SiCl₂SiCl₃ adsorbed on an IrSi(011) slab (axes b < a < c), Si-terminated and precovered with 10.2 P per nm², 1.57 nm² cell by rev-vdW-DF2 (remark: the surface itself rearranges; an adsorbed state may be short-lived) => Bader charge on the adsorbate (net) 0.30 e, work function shift upon adsorption 0.26 eV, highest-frequency harmonic mode of the adsorbate 577 cm^-1
W(NtBu)2(NMe2)2 adsorbed on bare Pd(111), coverage 0.61 per nm², intact by r²SCAN+rVV10 => Bader charge on the adsorbate (net, positive for electron loss) 0.29 e, Δφ upon adsorption -1.66 eV
SiCl₄ on Si-terminated Mo₃Si(110) with 4.4 Cl atoms per nm² preadsorbed, 1.35 nm² cell by rev-vdW-DF2 => Bader charge on the adsorbate (net) -0.02 e, work function shift upon adsorption -0.43 eV, highest-frequency harmonic mode of the adsorbate 598 cm^-1
MoBr4 adsorbed on Mo(110) precovered with 14.3 Al per nm², 1.12 nm² cell by rev-vdW-DF2 (remark: it may split as it lands) => Bader charge on the adsorbate (net) -2.89 e, work function shift upon adsorption 0.13 eV, highest-frequency harmonic mode of the adsorbate 221 cm^-1